pristine tungsten (110) substrate, surface W atom (bonded to H and 10 W, and to Si of the adsorbate; level with the adsorbate-free surface's top heavy atom; one of 3 alike) beside intact adsorbed SiH3(NiPr2), adsorption density 0.88 nm⁻² | r2SCAN ΔSCF on r2SCAN+rVV10 geometries (remark: its lab check passed, but had no case like this; partly dissociated, with a bond stretched by over 18%; at best metastable, as a reacted form is lower) | EB(W 4f7/2) (EF = 0, calibrated to one experimental line) 31.07 eV | W 4f7/2 CLS relative to the substrate component -0.32 eV | W 4f7/2 CLS in the initial-state approximation, relative to the substrate peak -0.24 eV | core-hole screening contribution to the W 4f7/2 BE shift relative to the substrate signal -0.08 eV